Simulation summary

At the scalar-relativistic r²SCAN level, an isolated neutral Co–Mo atom pair (lowest electronic state found, spin-unrestricted) shows an expectation value of S² (0.6 Å apart) of 8.76, an expectation value of S² (0.7 Å apart) of 3.78, an expectation value of S² (0.8 Å apart) of 3.80, an expectation value of S² (0.9 Å apart) of 3.81, an expectation value of S² (1 Å apart) of 3.81 and an expectation value of S² (1.1 Å apart) of 3.79.